Computed values

HfSnO<sub>4</sub> (space group Cmmm) (uniaxial strain ∥ [010]: +2%, transverse dimensions constant) was studied in rSCAN, where its hole effective mass (harmonic mean over directions) equals 1.768 m_0.